We ran DFT (PBEsol) on tetragonal ZnGa₂SiAs₄ (I4̄2m) (remark: without LO-TO splitting) and found that its top zone-centre optical mode is 379 cm⁻¹.